Computed values

[r²SCAN] Cu2GaAlSe2S2(11-1) slab (space group C2, #5), Cu termination above Se, from the bulk band edges: ionization potential = 5.28 eV
[HSE06] diamond cubic Si (space group Fd-3m, #227), complex formed by a substitutional boron impurity and a substitutional indium impurity: binding energy (positive if they attract) (B_Si(-1) + In_Si(0) + h⁺ → B_Si–In_Si(0)) = 0.47 eV, binding energy (positive if they attract) (B_Si(-1) + In_Si(0) → B_Si–In_Si(-1)) = 0.25 eV, binding energy (positive if they attract) (B_Si(-1) + In_Si(-1) → B_Si–In_Si(-2)) = -0.22 eV
[r²SCAN] Ho2Pd2In(201) slab (space group P4/mbm, #127), Pd termination above Ho: outer atoms move out from slab middle (Pd) = -0.19 Å
[HSE06] CaAt2 (space group P-3m1, #164): calculated layer band gap = 4.42 eV